Simulation summary

adsorbed CH3 on Ir(211) by rev-vdW-DF2 → vibrational zero-point energy change accompanying adsorption 0.11 eV, net charge of the adsorbed species by Bader analysis -0.15 e, change in work function due to adsorption of one adsorbate per 1.09 nm² -0.36 eV, largest harmonic frequency of the adsorbed species 3028 cm-1
H2* on mixed Ru/Si-terminated RuSi(110) (CsCl structure) by rev-vdW-DF2 → vibrational zero-point energy change accompanying adsorption 0.11 eV, net charge of the adsorbed species by Bader analysis -0.02 e, change in work function due to adsorption of one adsorbate per 0.97 nm² -0.27 eV, largest harmonic frequency of the adsorbed species 2519 cm-1
surface-bound Al(N(CH3)2)I2 on Al3Ti (110), Al-terminated by rev-vdW-DF2 → vibrational zero-point energy change accompanying adsorption 0.02 eV, net charge of the adsorbed species by Bader analysis -1.10 e, change in work function due to adsorption of one adsorbate per 1.4 nm² 0.10 eV, largest harmonic frequency of the adsorbed species 3002 cm-1
HCHO(ads) on Al-terminated CuAl2(001), θ phase by rev-vdW-DF2 → vibrational zero-point energy change accompanying adsorption 0.09 eV, net charge of the adsorbed species by Bader analysis -1.69 e, change in work function due to adsorption of one adsorbate per 1.46 nm² -0.10 eV, largest harmonic frequency of the adsorbed species 2991 cm-1
CHCOH adsorbed on Ni(111) by rev-vdW-DF2 → vibrational zero-point energy change accompanying adsorption 0.06 eV, net charge of the adsorbed species by Bader analysis -0.53 e, change in work function due to adsorption of one adsorbate per 0.85 nm² -0.25 eV, largest harmonic frequency of the adsorbed species 3557 cm-1
SiCl2 adsorbed on Mo(111) by rev-vdW-DF2 (remark: some starts fell apart, so it may be short-lived) → vibrational zero-point energy change accompanying adsorption 0.03 eV, net charge of the adsorbed species by Bader analysis -0.70 e, change in work function due to adsorption of one adsorbate per 1.2 nm² 0.24 eV, largest harmonic frequency of the adsorbed species 336 cm-1
cyclo[CH(SiI3)CHCHCHCH] adsorbed on Ni/Si-terminated NiSi(010) (axes b < a < c) by rev-vdW-DF2 → vibrational zero-point energy change accompanying adsorption 0 eV, net charge of the adsorbed species by Bader analysis -1.27 e, change in work function due to adsorption of one adsorbate per 1.16 nm² -0.59 eV, largest harmonic frequency of the adsorbed species 3102 cm-1
SiFI3(ads) on NiSi2(111) with Si termination by rev-vdW-DF2 → vibrational zero-point energy change accompanying adsorption 0.01 eV, net charge of the adsorbed species by Bader analysis -0.01 e, change in work function due to adsorption of one adsorbate per 1.15 nm² 0.12 eV, largest harmonic frequency of the adsorbed species 857 cm-1
Al(CH3)Cl2(ads) on Al3Ta(110) with Al termination by rev-vdW-DF2 → vibrational zero-point energy change accompanying adsorption 0 eV, net charge of the adsorbed species by Bader analysis -0.89 e, change in work function due to adsorption of one adsorbate per 1.4 nm² 0.34 eV, largest harmonic frequency of the adsorbed species 2998 cm-1
WBr5(ads) on Si-terminated WSi2(112), tetragonal phase by rev-vdW-DF2 → vibrational zero-point energy change accompanying adsorption 0.02 eV, net charge of the adsorbed species by Bader analysis -1.31 e, change in work function due to adsorption of one adsorbate per 1.24 nm² 0.68 eV, largest harmonic frequency of the adsorbed species 213 cm-1
adsorbed SiH(CH3)3 on Ru(0001) by rev-vdW-DF2 → vibrational zero-point energy change accompanying adsorption -0.02 eV, net charge of the adsorbed species by Bader analysis 0.01 e, change in work function due to adsorption of one adsorbate per 1.02 nm² -0.47 eV, largest harmonic frequency of the adsorbed species 3041 cm-1
cyclo[CH(SiI3)CHCHCHCH]* on Si-terminated C54-TiSi2(111) by rev-vdW-DF2 → vibrational zero-point energy change accompanying adsorption 0.02 eV, net charge of the adsorbed species by Bader analysis -1.09 e, change in work function due to adsorption of one adsorbate per 1.36 nm² -0.09 eV, largest harmonic frequency of the adsorbed species 3115 cm-1
CH3CCH(ads) on Al3Sc(111) with Al/Sc termination by rev-vdW-DF2 → vibrational zero-point energy change accompanying adsorption 0.04 eV, net charge of the adsorbed species by Bader analysis -1.58 e, change in work function due to adsorption of one adsorbate per 1.16 nm² -0.21 eV, largest harmonic frequency of the adsorbed species 2979 cm-1
HMe-amd adsorbed on Co/Si-terminated CoSi(100), HMe-amd: N,N'-dimethylacetamidine by rev-vdW-DF2 → vibrational zero-point energy change accompanying adsorption 0.06 eV, net charge of the adsorbed species by Bader analysis -0.61 e, change in work function due to adsorption of one adsorbate per 1.17 nm² -1.02 eV, largest harmonic frequency of the adsorbed species 3334 cm-1
CH3Cl(ads) on IrAl(110) with Al/Ir termination by rev-vdW-DF2 → vibrational zero-point energy change accompanying adsorption 0.03 eV, net charge of the adsorbed species by Bader analysis 0.05 e, change in work function due to adsorption of one adsorbate per 1.02 nm² -0.81 eV, largest harmonic frequency of the adsorbed species 3084 cm-1
adsorbed AlFI2 on the Al-terminated γ-TiAl(110) surface by rev-vdW-DF2 (remark: some starts fell apart, so it may be short-lived) → vibrational zero-point energy change accompanying adsorption 0.01 eV, net charge of the adsorbed species by Bader analysis -1.26 e, change in work function due to adsorption of one adsorbate per 1.37 nm² 0.39 eV, largest harmonic frequency of the adsorbed species 452 cm-1
MoBr3(ads) on Si-terminated MoSi2(112), tetragonal phase by rev-vdW-DF2 → vibrational zero-point energy change accompanying adsorption 0.03 eV, net charge of the adsorbed species by Bader analysis -1.15 e, change in work function due to adsorption of one adsorbate per 1.24 nm² 0.59 eV, largest harmonic frequency of the adsorbed species 252 cm-1
AlHF2 adsorbed on W(110) by rev-vdW-DF2 → vibrational zero-point energy change accompanying adsorption 0.03 eV, net charge of the adsorbed species by Bader analysis -0.33 e, change in work function due to adsorption of one adsorbate per 1.14 nm² 0.51 eV, largest harmonic frequency of the adsorbed species 1525 cm-1
CH3NC(CH3)NCH2 adsorbed on Ni-terminated δ-Ni2Si(100) (axes b < a < c) by rev-vdW-DF2 → vibrational zero-point energy change accompanying adsorption 0.07 eV, net charge of the adsorbed species by Bader analysis -0.86 e, change in work function due to adsorption of one adsorbate per 1.05 nm² -1.03 eV, largest harmonic frequency of the adsorbed species 3056 cm-1
C6H6 adsorbate on the mixed molybdenum/nitrogen termination of beta-Mo2N(001) by rev-vdW-DF2 → vibrational zero-point energy change accompanying adsorption -0.06 eV, net charge of the adsorbed species by Bader analysis -0.86 e, change in work function due to adsorption of one adsorbate per 1.08 nm² -0.29 eV, largest harmonic frequency of the adsorbed species 3071 cm-1
adsorbed BCl3 on Co(0001) by rev-vdW-DF2 → vibrational zero-point energy change accompanying adsorption -0.02 eV, net charge of the adsorbed species by Bader analysis -0.63 e, change in work function due to adsorption of one adsorbate per 0.85 nm² -0.24 eV, largest harmonic frequency of the adsorbed species 555 cm-1
CH2CCHCCH(ads) on RuAl(100) with Al termination by rev-vdW-DF2 → vibrational zero-point energy change accompanying adsorption 0.04 eV, net charge of the adsorbed species by Bader analysis -3.25 e, change in work function due to adsorption of one adsorbate per 1.07 nm² 0.17 eV, largest harmonic frequency of the adsorbed species 2991 cm-1
N2(ads) on RhAl(110) with Al/Rh termination by rev-vdW-DF2 → vibrational zero-point energy change accompanying adsorption 0.06 eV, net charge of the adsorbed species by Bader analysis -0.20 e, change in work function due to adsorption of one adsorbate per 1.01 nm² 0.00 eV, largest harmonic frequency of the adsorbed species 2177 cm-1
CH3CN(ads) on CoSi2(111) with Si termination by rev-vdW-DF2 → vibrational zero-point energy change accompanying adsorption 0.04 eV, net charge of the adsorbed species by Bader analysis -1.40 e, change in work function due to adsorption of one adsorbate per 1.12 nm² -0.41 eV, largest harmonic frequency of the adsorbed species 3017 cm-1